Simulation summary

At the DFT (PBEsol) level, Mn2AlPb (space group I4mm) (on the lattice of Mn2AlGe) shows a density of states within about 0.2 eV of the Fermi energy of 0.584 states/eV per atom and a Fermi velocity averaged over the Fermi surface of 2.124 10⁵ m/s.
At the PET-OMat-S (machine-learned potential) level, trigonal GaB2NAs2 (space group #156) (at 3 GPa) shows a volume per atom of 13.1 Å3/atom.
According to DFT-LDA, InGaAl3Sb5 (space group R3m) has a formation energy per atom of -0.16 eV atom⁻¹.
At the DFT (PBEsol) level, SrIrNi (space group Imma) shows a theoretical electronic band gap of 0.00 eV.
According to DFT (PBEsol), tetragonal AgPF4 (space group #123) has a volume per atom of 12.3 Å3/atom.
At the DFT (PBEsol) level, orthorhombic Y2ScInN4 (space group #65) (-1.2% biaxial strain in the (001) plane) shows a wavenumber of the lowest-lying optical phonon at the Brillouin zone centre (negative if imaginary) of 90.94 cm⁻¹.
According to r2SCAN+SOC, cubic BaPt4Ga (space group #216) has a density of states within about 0.2 eV of the Fermi energy of 0.312 states/eV per atom.
At the DFT (PBEsol) level, hexagonal ZrTiAs2 (space group #186) shows a K0 of 129 GPa.
At the HSE06 hybrid DFT level, Hf3Al2B4 (space group R32) shows a theoretical electronic band gap of 0.00 eV.
At the PET-OMAD-S+D3(BJ) (machine-learned potential) level, orthorhombic MgGeN2 (space group #33) shows a formation energy per atom of -0.80 eV atom⁻¹.
At the PET-OMAD-S (machine-learned potential) level, orthorhombic ZrV3CN3 (space group #38) shows a wavenumber of the lowest-lying optical phonon at the Brillouin zone centre (negative if imaginary) of -81.55 cm⁻¹.
At the r2SCAN meta-GGA level, rhombohedral Zn2SnSiO6 (space group #146) shows a static k value of 17.2.